DFT results

The (11-20) surface of Ti4AlSiN2 (P-6m2, no. 187) (4.4 Å film) was studied in DFT (r2SCAN), where its density of states within about 0.2 eV of the Fermi level equals 0.705 states/eV per atom.
Within MS1, the (11-20) surface of titanium gallium carbide (Ti2GaC) (R-3m, no. 166) (9.1 Å film) is found to have a density of states within about 0.2 eV of the Fermi level of 0.656 states/eV per atom.
Within DFT (LDA), the (010) surface of lanthanum aluminum silicide (La3Al3Si) (Imm2, no. 44) (4.4 Å film) is found to have a density of states within about 0.2 eV of the Fermi level of 0.844 states/eV per atom.
Within optB88-vdW, niobium selenide (Nb3Se2) (I4/mmm, no. 139) is found to have a density of states within about 0.2 eV of the Fermi level of 0.425 states/eV per atom.
HfTi3Bi2P2 (P3m1) was studied in r2SCAN+D3(BJ)+SOC, where its density of states within about 0.2 eV of the Fermi level equals 0.350 states/eV per atom.
Within DFT-PBEsol, the (100) surface of intermetallic IrRh2Zn (I4/mmm, no. 139) (3.8 Å film) is found to have a density of states within about 0.2 eV of the Fermi level of 1.185 states/eV per atom.
The (010) surface of intermetallic Pt5Al (Cmmm, no. 65) (5.8 Å film) was studied in r2SCAN+SOC, where its density of states within about 0.2 eV of the Fermi level equals 0.831 states/eV per atom.
The (111) surface of manganese (Pm-3n, no. 223) (5.4 Å film) was studied in DFT-PBEsol (remark: doubtful), where its density of states within about 0.2 eV of the Fermi level equals 1.080 states/eV per atom, its spin polarisation near the Fermi level equals 7.13 % and its largest spin moment on one atom equals 3.303 μB.
Within DFT-PBEsol, a (100)-oriented film of intermetallic FeIr2Rh (about 8 Å thick ({110} on the underlying tetragonal axes), with Ru for the outermost Fe) is found to have a density of states within about 0.2 eV of the Fermi level of 1.357 states/eV per atom, a spin polarisation near the Fermi level of -1.16 % and a largest spin moment on one atom of 2.449 μB.
The (001) surface of intermetallic Sc3Au2Ga4 (C2/m, no. 12) (21.9 Å film) was studied in DFT (r2SCAN), where its density of states within about 0.2 eV of the Fermi level equals 0.425 states/eV per atom.
intermetallic InAu3Sn (Pmmn, no. 59) was studied in MS1, where its density of states within about 0.2 eV of the Fermi level equals 0.403 states/eV per atom.
Within HISS, Y3Cu4Si2 (C2/m) is found to have a density of states within about 0.2 eV of the Fermi level of 0.282 states/eV per atom.
Within DFT (r2SCAN), intermetallic NiAl2 (C2/m, no. 12) is found to have a density of states within about 0.2 eV of the Fermi level of 0.374 states/eV per atom.
Within DFT (r2SCAN), a (11-20)-oriented film of gold tin arsenide (AuSnAs) (about 8 Å thick (on the ordered crystal's own axes), with Li for the outermost Au) is found to have a density of states within about 0.2 eV of the Fermi level of 0.372 states/eV per atom.
The (100) surface of LiVF4 (Cmmm) (9.6 Å film) was studied in PBEsol+SOC, where its density of states within about 0.2 eV of the Fermi level equals 0.681 states/eV per atom, its largest spin moment on one atom equals 2.069 μB and its largest orbital moment on one atom, in size equals 0.068 μB.
The (110) surface of ZrVAg (P4/nmm) (8.6 Å film) was studied in r2SCAN+SOC, where its density of states within about 0.2 eV of the Fermi level equals 1.085 states/eV per atom.
Within DFT (LDA), the (100) surface of yttrium germanide (YGe) (Pnma, no. 62) (11.8 Å film) is found to have a density of states within about 0.2 eV of the Fermi level of 0.672 states/eV per atom.
The (0001) surface of intermetallic MgNi3 (P63/mmc, no. 194) (4.1 Å film) was studied in hybrid DFT (HSE06), where its density of states within about 0.2 eV of the Fermi level equals 0.299 states/eV per atom, its spin polarisation near the Fermi level equals -14.04 % and its largest spin moment on one atom equals 0.925 μB.
Within rVV10, HfSbS4 (C2/m, no. 12) is found to have a density of states within about 0.2 eV of the Fermi level of 0.333 states/eV per atom, a shear modulus (Hill average) of 20.81 GPa, a Young's modulus (Hill average) of 52.34 GPa and a Poisson's ratio (Hill average) of 0.258.
niobium tin sulfide (NbSn2S6) (R-3, no. 148) was studied in rMGGAC, where its density of states within about 0.2 eV of the Fermi level equals 0.257 states/eV per atom.
Within hybrid DFT (HSE06), a (110)-oriented film of intermetallic PdAl (about 10 Å thick, with Ga for the outermost Al) (remark: doubtful) is found to have a density of states within about 0.2 eV of the Fermi level of 0.367 states/eV per atom.
A (0001)-oriented film of intermetallic Cu3Sn (about 8 Å thick, with Al for the outermost Sn) was studied in DFT (r2SCAN), where its density of states within about 0.2 eV of the Fermi level equals 0.450 states/eV per atom.
The (001) surface of Au5Cu2 (C2/c) (10.8 Å film) was studied in DFT-PBEsol (remark: doubtful: the cells may differ in a second way, such as a distortion that only some of them made, so their differences needn't come from the stated change), where its density of states within about 0.2 eV of the Fermi level equals 0.277 states/eV per atom.
Within DFT (LDA), the (010) surface of Ca3Al2Si2 (Immm) (4.5 Å film) is found to have a density of states within about 0.2 eV of the Fermi level of 0.984 states/eV per atom.